MS-PBEl run on Y8SiBi3Te4 in R-3m, neutral Y-on-Te antisite (site 1 of 2), 32-atom cell finished: density of states within about 0.4 eV of the Fermi level = 0.459 states/eV per atom
HSE06+D3(BJ) run on Ta2Se in P4/nmm finished: density of states within about 0.4 eV of the Fermi level = 0.389 states/eV per atom
HSE06 run on Co3Ni3Cu4 in P3m1 finished: density of states within about 0.4 eV of the Fermi level = 0.332 states/eV per atom, spin polarisation near the Fermi level = -32.99 %, largest spin moment on one atom = 2.127 μB
PBEsol run on V2FeIr9 in P4/mmm (remark: not the ground state) finished: density of states within about 0.4 eV of the Fermi level = 0.773 states/eV per atom, spin polarisation near the Fermi level = 3.96 %, largest spin moment on one atom = 2.741 μB
PBEsol run on WPt4 in C2/m finished: density of states within about 0.4 eV of the Fermi level = 0.829 states/eV per atom
HSE06 run on MgLa3Al2 in P-3m1 finished: density of states within about 0.4 eV of the Fermi level = 0.553 states/eV per atom
optPBE-vdW run on Ca5GaGe2 in I4/mcm finished: density of states within about 0.4 eV of the Fermi level = 0.655 states/eV per atom
PBEsol run on Ti2Ir2Co2ZnGa in P-4m2, Li substituting for Zn, 1 in 4 finished: density of states within about 0.4 eV of the Fermi level = 0.468 states/eV per atom, spin polarisation near the Fermi level = 30.68 %, net spin moment of the cell = 3.003 μB, largest spin moment on one atom = 0.447 μB
PBEsol run on Nb3Mo3AgAl in R3, neutral niobium-on-silver antisite, 32-atom simulation cell finished: density of states within about 0.4 eV of the Fermi level = 0.991 states/eV per atom
r2SCAN-L run on ZrNi2Si2 in I4/mmm, gold dopant on a silicon site, sublattice concentration 1/10 finished: density of states within about 0.4 eV of the Fermi level = 0.651 states/eV per atom
mBEEF run on Ti2MoPd in Fm-3m, neutral palladium-site vacancy, 32-atom simulation cell finished: density of states within about 0.4 eV of the Fermi level = 0.590 states/eV per atom
r2SCAN run on Mo5RuAgAl in Pmm2 finished: density of states within about 0.4 eV of the Fermi level = 0.587 states/eV per atom
LDA run on ZrMoN2 in P-6m2, F substituting for N (next to 3 Mo and 2 Zr), 1 in 16 finished: density of states within about 0.4 eV of the Fermi level = 0.438 states/eV per atom
BEEF-vdW run on ordered Ta1.6Nb0.4C in P-1, neutral tantalum-on-niobium antisite, 30-atom simulation cell finished: density of states within about 0.4 eV of the Fermi level = 0.302 states/eV per atom
r2SCAN run on Ti3TaCoAl5 in P4mm, neutral aluminum-site vacancy (site 5 of 5), 40-atom simulation cell finished: density of states within about 0.4 eV of the Fermi level = 0.706 states/eV per atom
HSE06 run on La2Fe2GeSi in P4mm, neutral iron-site vacancy, 24-atom simulation cell finished: density of states within about 0.4 eV of the Fermi level = 0.585 states/eV per atom